{"formula": "Ag15In4Sb (silver indium antimonide)", "sg": "P4/mmm", "xc": "WC", "DOS within ~0.4 eV of EF [states/eV per atom]": 0.301}
{"formula": "Lu2ScAlO6 (lutetium scandium aluminum oxide)", "sg": "C2/m", "case": "Zr dopant on a Sc site (ZrSc), 1 in 4", "xc": "r²SCAN+D3(BJ)-ATM", "total spin magnetic moment of the cell [μ_B]": 1, "highest spin moment of any atom [μ_B]": 0.305}
{"formula": "Mg2Ge", "sg": "P31m", "case": "Pb substituting for Mg (4-fold site), 1 in 18", "xc": "r²SCAN+rVV10", "DOS within ~0.4 eV of EF [states/eV per atom]": 0.251}
{"formula": "HfTaSe2Te2", "sg": "P2/m", "case": "Bi dopant on a Hf site (BiHf), 1 in 4", "xc": "rVV10", "substitution energy [eV]": 2.90}
{"formula": "intermetallic La4InGa2", "sg": "R-3m", "xc": "r2SCAN", "V/N [Å^3/atom]": 30.5}
{"formula": "Hf2Nb2VC5 (hafnium niobium vanadium carbide)", "sg": "R-3m", "case": "neutral vanadium-site vacancy (v_V), 40-atom cell", "xc": "HSE12s", "DOS within ~0.4 eV of EF [states/eV per atom]": 0.212}
{"formula": "intermetallic CrIrGa2 (110) surface", "sg": "Fm-3m", "case": "4.3 Å film", "xc": "LDA", "net magnetic moment μ [μB/atom]": 0.98}
{"formula": "RuO3 (ruthenium trioxide)", "sg": "P6322", "case": "(11-20) slab, 7.1 Å film", "xc": "r2SCAN", "E_vac − EF [eV]": 6.73}
{"formula": "ordered In0.75Ga0.25Se0.75S0.25", "sg": "Pm", "xc": "TM", "remark": "doubtful: it includes the strain energy of another functional's geometry", "formation energy per atom [eV per atom]": -0.52}
{"formula": "Hg3S2Se", "sg": "Cc", "case": "(010) surface, 12.7 Å film", "xc": "r2SCAN", "⟨dNN⟩ [angstrom]": 2.524, "slab thickness d between the centres of the outermost atoms [angstrom]": 11.06, "min. internuclear distance [angstrom]": 2.488}
{"formula": "intermetallic La4Ag3Cu (110) surface", "sg": "P4/mmm", "case": "7.8 Å film", "xc": "r2SCAN", "E_vac − EF [eV]": 2.94}
{"formula": "ordered Na0.25Li0.75H3Si2O6", "sg": "P1", "xc": "r2SCAN", "relative permittivity εr (electronic contribution, averaged over directions)": 2.344, "n∞ (orientational average)": 1.531}
{"formula": "CaV2O6 (calcium metavanadate)", "sg": "C2/m", "case": "In dopant on a vanadium site (In_V), 1 in 6", "xc": "HSE06", "calculated gap between the highest occupied and lowest unoccupied levels [eV]": 1.907, "total spin magnetic moment of the cell [μ_B]": 2, "highest spin moment of any atom [μ_B]": 0.870}
{"formula": "ordered Ba0.5Ca0.5CuSi (11-20) surface", "sg": "P-3m1", "case": "8.2 Å film", "xc": "r2SCAN", "E_vac − EF [eV]": 3.37}
{"formula": "ordered MoAs0.5P0.5", "sg": "Pmc21", "xc": "PBEsol", "isotropic aggregate VP [km/s]": 6.459, "vt (polycrystal) [km/s]": 3.574, "Debye temperature from elastic constants [K]": 480.4}
{"formula": "Cu3In", "sg": "I4/mmm", "case": "(100) surface, 9.5 Å film", "xc": "r2SCAN", "⟨dNN⟩ [angstrom]": 2.601, "slab thickness d between the centres of the outermost atoms [angstrom]": 8.097, "min. internuclear distance [angstrom]": 2.498}